{"formula": "ScWMoB6", "sg": "Pbam", "xc": "r2SCAN, with independent particles", "optical constant k of the film at 193 nm": 1.99, "film refractive index at 193 nm": 2.22, "thickness needed to block 193 nm light to OD 3 [nm]": 52}
{"formula": "BiZn2BF4", "sg": "I-4", "xc": "hybrid DFT (HSE06)", "remark": "with spin-orbit coupling", "energy above the lowest-energy combination of other phases [meV per atom]": 37}